{"formula": "acidic Ge–Si hydrolysis (cluster: GeH2(OH)-SiH3, model for: SiGe, etchant: aq. H3O⁺)", "case": "3 further explicit waters, etchant at 1 mol/L, direct path with no adduct", "xc": "r²SCAN-D4/SMD//B3LYP-D4", "remark": "this method missed its lab check; probably too high, as the hydronium must stay beside the bond; ωB97M-V's barriers for Ge and SiGe are far above those from measured etch rates", "Gibbs energy barrier at 25 °C (largest rise from the reactants or any minimum reached first) [kJ/mol]": 181.0, "log10 of the Eyring rate per bond in s⁻¹ (25 °C, 1 mol/L of etchant)": -18.9}
{"formula": "F-terminated amorphous SiO2 (4.1 F nm⁻²)", "case": "surface Si atom (bonded to 3 O, and to N of the adsorbate; 1.4 Å below the adsorbate-free surface's top heavy atom) beside reacted Mo(NMe2)4 (inserted into a surface Si-O bond), coverage 0.69 per nm²", "xc": "HSE06 ΔSCF on r²SCAN+rVV10 geometries", "remark": "its lab check passed, but had no case like this; one small patch, and a learned potential made the glass; the surface is metastable, as it has a lower form; other products may be lower", "core-level Si 2p3/2 binding energy (from the vacuum level of the adsorbate-free surface, calibrated to one measured line) [eV]": 109.17, "core-level Si 2p3/2 binding-energy shift (relative to the substrate's own line) [eV]": -0.40}
{"formula": "reaction MoCp2Cl2* → Mo(cyclo[CCHCHCHCH])CpCl2* + H* on Mo(110) precovered with 11.4 O per nm²", "case": "1.75 nm² cell", "xc": "RPBE//rev-vdW-DF2", "remark": "the layer has a lower arrangement that the search missed; the layer rearranges into a higher form than its reference, and a lower one may exist", "activation barrier from the adsorbed reactant [eV]": 1.88}
{"formula": "gaseous AsO2F", "case": "name: fluorodioxoarsenic", "xc": "G0W0@ωB97X-D3(BJ)//ωB97X-D3(BJ)", "remark": "not checked against measurements", "binding energy of occupied level 7 (counted from the highest, with levels of like energy grouped) [eV]": 20.8, "binding energy of occupied level 8 (counted from the highest, with levels of like energy grouped) [eV]": 30.8, "binding energy of occupied level 9 (counted from the highest, with levels of like energy grouped) [eV]": 31.9, "binding energy of occupied level 10 (counted from the highest, with levels of like energy grouped) [eV]": 38.6}
{"formula": "a Si dangling bond (backed by two O and one Si) near the interface of SiO2 on Si(110)", "case": "1.4 Å into the amorphous SiO2 from interface 1, total charge 0, reaction: Si-H + HCl → Si-Cl + H2", "xc": "RPBE", "remark": "one path at one site in one model; the products have a lower arrangement; not checked against measurements", "energy of the final state relative to the neutral passivated site alone and HCl in the gas [eV]": 0.84}
{"formula": "the aqueous cleavage of the Ge-Ge bond of Ge(OH)-Ge at a corner of a ten-atom cage cut from germanium and capped with H, as on a (111) face (a cluster model of germanium) by water", "case": "3 further explicit waters, in pure water, associative path", "xc": "PBE0-D3(BJ)/SMD//B3LYP-D4", "remark": "this method missed its lab check; in ωB97M-V/SMD it lies below a neighboring minimum, so is no barrier from that side", "Gibbs energy of the first transition state relative to the separated reactants (Ge-O forms and 2 H transfers, 25 °C) [kJ/mol]": 119.1, "Gibbs energy of the third transition state relative to the separated reactants (H transfer, 25 °C) [kJ/mol]": 127.8, "Gibbs energy of the fourth transition state relative to the separated reactants (H transfer, 25 °C) [kJ/mol]": 130.3}
{"formula": "initially bare Cu(110), then modified (added N: 11.2 per nm²)", "case": "recoil ejection of N from the surface, kick along the outward normal to the N atom, which has 4 N-Cu bonds to the surface and is outermost, 0.72 nm² cell at 0 K, one trajectory after a recoil of 6.331 eV", "xc": "r²SCAN molecular dynamics", "magnetic moment within the N's atomic spheres (at 5.9 fs) [μB]": 0.00, "magnetic moment within the N's atomic spheres (at 12.77 fs) [μB]": 0.56, "magnetic moment within the N's atomic spheres (at 20.36 fs) [μB]": 1.05, "magnetic moment within the N's atomic spheres (at 33.13 fs) [μB]": 1.69, "magnetic moment within the N's atomic spheres (at 48.68 fs) [μB]": 1.83, "magnetic moment within the N's atomic spheres (at 65.52 fs) [μB]": 1.89}
{"formula": "Na at the coincidence interface of Cu(111) with N-terminated TiN(111)", "case": "one solute atom per 0.66 nm², matched at 4:3 surface cells, rotated by 30°, TiN strained by -2.4% and -2.4%", "xc": "RPBE", "remark": "the same calculation in r2SCAN missed its lab check; an idealized interface, with no sites tried inside the TiN; the two sides sheared, so it depends on the coverage", "Rice-Wang change in the work of separation per solute atom (negative if embrittling) (solute on the Cu fracture surface) [eV]": -0.84}
{"formula": "wurtzite aluminum nitride", "sg": "P6_3mc", "case": "vacancy–magnesium complex (V_Al–Mg_Al), net spin 2 μB at charge +2 and 1 μB at charge +1, in a metastable form at charge +1", "xc": "HISS", "remark": "the same atoms are lower as another defect; one charge is never the lowest (negative U); such values missed their lab check", "vertical emission energy if radiative (electron capture at charge +2) [eV]": 4.37, "vertical photoionization energy (hole release from charge +2) [eV]": 2.25}
{"formula": "wurtzite GaN doped with Ca on 18.8% of cation sites and charge-compensated by vacancies on 6.25% of the N sites", "case": "stress-free, one quasi-random Ga39Ca9N45 cell", "xc": "HSE06 on r²SCAN+rVV10 geometries", "remark": "this method missed its lab check", "calculated band gap (counting any defect levels) [eV]": 1.36}
{"formula": "H at an interstitial site in low-density amorphous InGaZnO4, ρ = 5.53 g cm⁻³", "case": "168-atom sample no. 5, Fermi level at the conduction band minimum, against ½H2", "xc": "r2SCAN", "remark": "a learned potential made the glass; the activation energy is too high, to judge by measurements", "lowest formation energy plus long-range migration barrier (charge +1) [eV]": 0.01}
{"formula": "O vacancy with 2 N in place of 2 O beside it near the interface of orthorhombic Hf0.5Zr0.5O2(100) on amorphous Al2O3", "case": "0.0 Å into the amorphous Al2O3 from interface 1", "xc": "HSE06", "remark": "one site in one model; involves a charge at which two N have bonded as N2 or its anion; the defect moves or rebonds away from this site; a nearby site is lower; a lower state of another sort isn't counted; includes a wider rearrangement of the stack; its depth differs with its charge; this method missed its lab check", "transition level above valence band of orthorhombic Hf0.5Zr0.5O2 (+6/+4) [eV]": 2.33}
{"formula": "clean Al(111)", "case": "ordered monolayer of the alcohol C12H26O (R-OH → RO* + ½ H2, R = dodecyl), 4.15 molecules per nm², 2 per cell", "xc": "r²SCAN+rVV10 on rev-vdW-DF2 geometries", "remark": "not checked against measurements", "work function of the uncoated surface [eV]": 4.15}
{"formula": "4H-silicon carbide", "sg": "P6_3mc", "case": "titanium–chlorine complex (Ti_Si–Cl_C), 4H polytype, charge +1, spin 1, on the quasi-cubic site of C and the quasi-cubic site of Si, about Cs symmetry, nucleus: Si with 3 C at 1.83 to 1.84 Å and 2 Si at 2.61 to 2.62 Å, 4.14 Å from the atom with the most spin", "xc": "PBEsol on HSE06 geometries", "remark": "the ground state is unsure; the isotropic part lacks core polarization", "isotropic ²⁹Si hyperfine coupling a [MHz]": -47.1, "axial ²⁹Si hyperfine coupling b (A∥ = a + 2b) [MHz]": -22.1}
{"formula": "LaCl3(10-10) surface", "case": "ligand transfer Cl* + Sn(acac)2 → acac* + SnCl(acac), which hands acac to a top La atom (originally bonded to 8 Cl), 1.96 nm² cell", "xc": "HSE06-D3(BJ)//r²SCAN+rVV10", "remark": "not checked against measurements", "adsorption energy before reaction (negative if bound) [eV]": -1.35, "reaction energy (from the separated reactants to the separated products) [eV]": -0.78, "reaction energy (from the separated reactants to the adsorbed products, before desorption) [eV]": -1.80, "desorption energy of the gaseous product [eV]": 1.02}
{"formula": "hexagonal wurtzite CdSe (P6₃mc) containing 2.4×10²⁰ I per cm³ on Se sites, 1.39% of them", "case": "periodic array of neutral dopants, at the undoped r2SCAN+rVV10 lattice, no spin-orbit coupling", "xc": "TASK on r²SCAN geometries", "remark": "not checked against measurements", "band velocity relative to the undoped band's (corrected for the array's band folding, at the Fermi surface)": 1, "spectral weight kept by the unfolded band (at the Fermi surface) [%]": 99, "share of the band on I (at the Fermi surface) [%]": 0.5, "share of the band on the replaced atom before doping (at the Fermi surface) [%]": 0.6}
{"formula": "surface reaction NH3(ads) → NH2(ads) + H(ads) on Al/Co-terminated CoAl(110) initially covered with Al(CH3) at 6.6 per nm²", "case": "0.91 nm² cell", "xc": "RPBE//rev-vdW-DF2", "remark": "not checked against measurements; the layer rearranges into a higher form than its reference, and a lower one may exist", "reaction energy (each species adsorbed separately) [eV]": 0.24}
{"formula": "gaseous Bi(SiH3)3", "case": "name: tris(silyl)bismuth", "xc": "binary-encounter-Bethe (BEB) theory on G0W0 levels//ωB97X-D3(BJ)", "remark": "not checked against measurements", "electron-impact ionization rate coefficient (Maxwellian electrons, kT = 2 eV) [m³/s]": 9.8e-16, "electron-impact ionization rate coefficient (Maxwellian electrons, kT = 3 eV) [m³/s]": 7e-15, "electron-impact ionization rate coefficient (Maxwellian electrons, kT = 5 eV) [m³/s]": 3.9e-14, "electron-impact ionization rate coefficient (Maxwellian electrons, kT = 10 eV) [m³/s]": 1.8e-13}
{"formula": "non-crystalline In–Ga–Zn oxide with [In]:[Ga]:[Zn] = 2:1:3", "case": "O atom (bonded to 4 Zn; 3.35 Å from the defect) at interstitial H (charge +1; as a hydroxyl; nearest metals Ga at 2.4 Å, In at 2.5 Å, Zn at 2.6 Å, Zn at 2.7 Å and In at 3.2 Å)", "xc": "LAK on r²SCAN geometries", "remark": "such values missed their lab check; a learned potential made the glass; includes a lasting rearrangement of the glass", "quadrupole coupling C_Q of ¹⁷O [MHz]": 1.44}
{"formula": "RuSi (ruthenium monosilicide)", "sg": "Pm-3m", "case": "in uniaxial strain normal to (111), lateral lattice held", "xc": "r2SCAN", "remark": "past the first instability in r2SCAN", "lowest phonon frequency (over a small supercell's wavevectors without the translations, negative if imaginary, at 9% tensile strain) [THz]": -2.95, "lowest phonon frequency (over a small supercell's wavevectors without the translations, negative if imaginary, at 12% tensile strain) [THz]": -4.16, "lowest phonon frequency (over a small supercell's wavevectors without the translations, negative if imaginary, at 21% tensile strain) [THz]": -5.39}
{"formula": "VN (vanadium nitride)", "sg": "Fm-3m", "case": "in shear on (111) along [11-2], other stresses relaxed", "xc": "r2SCAN", "remark": "in r2SCAN the structure is unstable, or nearly so, even before it's strained", "strain energy (at 1.4% shear strain) [meV/atom]": 1.0, "strain energy (at 3.5% shear strain) [meV/atom]": 6.4, "strain energy (at 7% shear strain) [meV/atom]": 24.7, "strain energy (at 10.5% shear strain) [meV/atom]": 51.6, "strain energy (at 14% shear strain) [meV/atom]": 82.6, "strain energy (at 17.5% shear strain) [meV/atom]": 119.3}
{"formula": "ordered Mg0.5Zn0.5Se", "sg": "P-4m2", "case": "interstitial tantalum (Ta_i), an ordered alloy", "xc": "DD-RSH-CAM", "remark": "a lower state may be missing; spin-orbit coupling matters here, and is left out; less sure for a partly filled d or f shell; this method missed its lab check", "transition level above valence band (+3/+2) [eV]": 0.90, "transition level below conduction band (+3/+2) [eV]": 2.85, "transition level above valence band (+2/+1) [eV]": 2.78, "transition level below conduction band (+2/+1) [eV]": 0.97, "transition level above valence band (+1/0) [eV]": 3.49, "transition level below conduction band (+1/0) [eV]": 0.26}
{"formula": "first transition state in the aqueous oxidation of the Si-Si bond of SiH(SiH3)(OH)-SiH3 (a cluster model of silicon) by peracetic acid with HF", "case": "3 further explicit waters, etchant at 1 mol/L, its parts already together, multistep oxidation; at this point: Si-O forms and H transfer", "xc": "B3LYP-D4/C-PCM", "Si-Si distance (bond to the leaving group) [Å]": 2.349, "magnitude of the imaginary frequency [cm-1]": 102, "Si-O distance (forming bond) [Å]": 2.082, "angle between the forming bond and the bond to the leaving group [degrees]": 87}
{"formula": "diamond cubic silicon", "case": "copper–tin complex (Cu_i–Sn_Si), charge 0, spin 1/2, about C2v symmetry, nucleus: Si with 4 Si at 2.35 to 2.36 Å, 4.8 Å from the atom with the most spin, mean of 2 alike", "xc": "HSE06", "remark": "probably depends on the cell's size; the isotropic part lacks core polarization", "principal ²⁹Si hyperfine value (smallest in size) [MHz]": -74.3, "principal ²⁹Si hyperfine value (middle in size) [MHz]": -74.3, "principal ²⁹Si hyperfine value (largest in size) [MHz]": -81.4}
{"formula": "near-interface nitrogen vacancy in a-Al2O3/a-Si3N4", "case": "3.1 Å into the amorphous Si3N4 from interface 2, at a site bonded to 3 Si, Fermi level at the VBM of amorphous Si3N4, against N2 molecules", "xc": "HISS", "remark": "one site in one model; not checked against measurements", "formation energy (charge +3) [eV]": -0.44, "formation energy (charge 0) [eV]": 4.55, "formation energy (charge -1) [eV]": 7.32}
{"formula": "HfO2:(Sr,Ta) in the polar Pca2₁ phase, on 3.12% and 6.25% of cation sites respectively", "case": "stress-free, one quasi-random Hf29Ta2SrO64 cell", "xc": "r²SCAN+rVV10", "remark": "not checked against measurements", "lattice constant a [Å]": 5.240, "lattice constant b [Å]": 5.026, "lattice constant c [Å]": 5.055}
{"formula": "W (tungsten)", "sg": "Im-3m", "case": "randomly distributed substitutional Rh on W sites, 3.0 per 100 lattice sites, atoms at rest, averaged over directions", "xc": "PBEsol + Kubo-Greenwood", "residual resistivity [μΩ cm]": 18.7, "residual resistivity per defect concentration [μΩ cm per % of sites]": 6.2}
{"formula": "amorphous HfO2 on an amorphous SiO2 substrate", "case": "Si atom (bonded to 4 O at 1.60 to 1.64 Å; 7.4 Å from the defect's centre; 1.5 Å into the amorphous SiO2 from the other interface) at interstitial H (charge +1; 5.7 Å into the amorphous SiO2 from the interface) in a stack", "xc": "r²SCAN ΔSCF on HSE06 geometries", "remark": "atoms' shifts narrowly missed their lab check; one small model of the interface; the frozen core made Si's shifts 12% too large in test molecules", "core-level Si 2p binding-energy shift (relative to the mean line inside the amorphous SiO2 without the defect) [eV]": 0.04}
{"formula": "the reactant complex of the gas-phase abstraction Ru(cymene)(tmm) + F → Ru(cyclo[C(CH(CH3)2)CHCHC(CH2)CHCH])(tmm) + HF", "case": "doublet; cymene: p-cymene, tmm: trimethylenemethane", "xc": "ωB97X-D3(BJ)", "C-H distance (bond that the reaction breaks) [Å]": 1.10, "C-H Mayer bond order (bond that the reaction breaks)": 0.94, "F-H distance (bond that the reaction forms) [Å]": 2.43, "F-H Mayer bond order (bond that the reaction forms)": 0.02}
{"formula": "the reaction SiCl4* → SiCl3* + Cl* on Si-terminated NiSi2(111) precovered with 8.7 Cl per nm²", "case": "1.15 nm² cell", "xc": "optB88-vdW//rev-vdW-DF2", "remark": "the same calculation in rev-vdW-DF2 missed its lab check on clean surfaces' barriers; the barrier may be too high, as the path starts above the reactants' lowest state; the surface itself rearranges; the layer rearranges into a higher form than its reference, and a lower one may exist; the barrier may be too low, as DFT didn't follow the whole path", "energy of the transition state relative to the gas-phase reactant [eV]": 2.43}
{"formula": "SiCl4* → SiCl3* + Cl* over Ni/Si-terminated NiSi(111) carrying 1.9 dmap/nm²", "case": "1.54 nm² cell, dmap: 1-dimethylamino-2-propoxide", "xc": "RPBE//rev-vdW-DF2", "remark": "the layer has a lower arrangement that the search missed; DFT didn't follow the whole path; the clean surface's cell may differ in width", "energy of the transition state less that on the clean surface, both relative to the gas [eV]": 0.71}
{"formula": "reaction Ni(iPr-dad)2(g) + 24 H2O(g) → Ni(s) + 12 CO2(g) + 4 HCN(g) + 38 H2(g)", "case": "iPr-dad: 1,4-diisopropyl-1,4-diazabutadiene", "xc": "r²SCAN+rVV10//rev-vdW-DF2", "remark": "this method missed its lab check, putting depositions too far uphill", "electronic reaction energy [eV]": 24.36, "reaction free energy with each gas at 1 bar (200 °C) [eV]": 0.52, "reaction free energy with each gas at 1 bar (300 °C) [eV]": -2.93, "reaction free energy with each gas at 1 bar (400 °C) [eV]": -6.48}